Calculated properties

hexagonal La$_4$InO$_3$ (#194) by DFT-r2SCAN => density 7.08 g/cm³, energy above competing phases 154 meV/atom, cohesive energy 5.69 eV/atom, states at Fermi level 0.42 per eV per atom
tetragonal Ra$_3$Sn$_2$O$_5$S$_2$ (#139) by r²SCAN+rVV10 => density 7.81 g/cm³, energy above competing phases 55 meV/atom, cohesive energy 4.93 eV/atom
Na6Cu3ZrTi2O12 (C2/m) by DFT-r2SCAN => density 4.47 g/cm³, energy above competing phases 55 meV/atom, cohesive energy 4.98 eV/atom
tetragonal MnSnGeO$_6$ (#102) by r²SCAN+U => density 6.19 g/cm³, energy above competing phases 42 meV/atom